Task: estimate the RPBE//rev-vdW-DF2 result for the reaction 3 WOF4(g) + 3/4 (CH3)3CNH2(g) → W(s) + 2 WF6(g) + 3 CO(g) + 33/8 H2(g) + 3/8 N2(g) (remark: this method missed its lab check, putting depositions too far uphill).
Answer: electronic reaction energy 7.53 eV, reaction free energy with each gas at 1 bar (200 °C) 3.02 eV, reaction free energy with each gas at 1 bar (300 °C) 2.28 eV and reaction free energy with each gas at 1 bar (400 °C) 1.53 eV

Task: estimate the rev-vdW-DF2 result for the reaction NiCp2(g) + 20 N2O(g) → Ni(s) + 10 CO2(g) + 5 H2(g) + 20 N2(g) (remark: this method missed its lab check, putting depositions too far uphill).
Answer: electronic reaction energy -47.12 eV, reaction free energy with each gas at 1 bar (200 °C) -58.13 eV, reaction free energy with each gas at 1 bar (300 °C) -60.07 eV and reaction free energy with each gas at 1 bar (400 °C) -62.07 eV

Task: estimate the rev-vdW-DF2 result for the reaction 2 MoO2F2(g) + 3/2 CH3CH2I(g) → Mo(s) + MoOF4(g) + 3 CO(g) + 3 H2(g) + 3/2 HI(g) (remark: this method missed its lab check, putting depositions too far uphill).
Answer: electronic reaction energy 6.01 eV, reaction free energy with each gas at 1 bar (200 °C) 2.09 eV, reaction free energy with each gas at 1 bar (300 °C) 1.45 eV and reaction free energy with each gas at 1 bar (400 °C) 0.81 eV

Task: estimate the rev-vdW-DF2 result for the reaction Ti(N(CH3)2)4(g) + Si2H6(g) → TiSi2(s) + 2 HN(CH3)2(g) + 2 CH3NCH2(g) + 3 H2(g) (remark: this method missed its lab check, putting depositions too far uphill).
Answer: electronic reaction energy 2.00 eV, reaction free energy with each gas at 1 bar (200 °C) -1.26 eV, reaction free energy with each gas at 1 bar (300 °C) -1.88 eV and reaction free energy with each gas at 1 bar (400 °C) -2.51 eV

Task: estimate the optB88-vdW//rev-vdW-DF2 result for the reaction Ir(CH2CHCHCH2)Cp(g) + 1/2 CH3CH2OH(g) → Ir(s) + CpH(g) + CH2CHCHCH2(g) + 1/2 CH3CHO(g) (remark: this method missed its lab check, putting depositions too far uphill).
Answer: electronic reaction energy -0.30 eV, reaction free energy with each gas at 1 bar (200 °C) -1.31 eV, reaction free energy with each gas at 1 bar (300 °C) -1.50 eV and reaction free energy with each gas at 1 bar (400 °C) -1.69 eV